[DD-r2SCAN] 4H-SiC in P63mc, N on C's site next to a vacancy of Si, on the hexagonal site of C and the quasi-cubic site of Si, net spin 1 μB at charge 0 and 2 μB at charge -1 (remark: may be a broken-symmetry spin state; such barriers missed their lab check, and real ones can be far lower): Marcus activation energy for electron capture by the defect in charge state 0 = 2.10 eV, classical barrier for hole capture at charge state -1 (configuration-coordinate diagram) = 1.54 eV, Marcus activation energy for hole capture by the defect in charge state -1 = 1.64 eV
[HISS] diamond cubic Si in Fd-3m, Fe–B complex (Fe_i–B_Si), total magnetization (μB): 4 for q = +1, 3 for q = 0 (remark: such barriers missed their lab check, and real ones can be far lower): Marcus activation energy for hole capture by the defect in charge state 0 = 0.03 eV
[HISS] zinc-blende GaAs, interstitial Mo atom, total magnetization (μB): 2 for q = +2, 1 for q = +1 (remark: such barriers missed their lab check, and real ones can be far lower): Marcus activation energy for electron capture by the defect in charge state +2 = 1.46 eV, Marcus activation energy for hole capture by the defect in charge state +1 = 0.20 eV